Computed values

Ta<sub>8</sub>Au in C2/m, monoclinic by PET-OMat-S (machine-learned potential) -> mean atomic volume 18.2 Å^3/atom
MgTiAu<sub>4</sub> in P4/mmm, tetragonal by PBEsol -> mean atomic volume 16.8 Å^3/atom
NaCa<sub>2</sub>NTe in C2/m, monoclinic by PBEsol (remark: doubtful: it relaxed to a cell whose proportions differ from the given one's by over 8%) -> mean atomic volume 21.7 Å^3/atom
Sn2TiTe2Se4 in C2/m by rev-vdW-DF2 -> mean atomic volume 26.8 Å^3/atom
Sr3In4O9 in R32 by r2SCAN -> mean atomic volume 14.8 Å^3/atom
Ta5Mo2 in R-3m by r2SCAN+SOC -> mean atomic volume 17.2 Å^3/atom
Ag<sub>2</sub>SeS<sub>3</sub> in Cc, monoclinic by PBEsol -> mean atomic volume 21.2 Å^3/atom
Ta<sub>4</sub>Ti<sub>3</sub>VFe<sub>4</sub> in P2/m, monoclinic by PET-OMat-S (machine-learned potential) -> mean atomic volume 14.7 Å^3/atom
CdZn<sub>2</sub>HgSe<sub>3</sub>Te in Cm, monoclinic by PET-OMAD-S (machine-learned potential) -> mean atomic volume 26.7 Å^3/atom
Ti2Pd2Ag in P4/mbm by PBEsol -> mean atomic volume 15.9 Å^3/atom
YTi<sub>2</sub>S<sub>4</sub>I in P4/mmm, tetragonal by PBEsol -> mean atomic volume 24.5 Å^3/atom
NbW<sub>3</sub>Co<sub>2</sub>Ni<sub>2</sub>Ge<sub>4</sub> in Pm, monoclinic by SevenNet-0 (machine-learned potential) -> mean atomic volume 13.9 Å^3/atom